Within r2SCANh, Al4SiC4 (space group P63mc) is found to have a net magnetic moment μ of 0.00 μ_B/atom.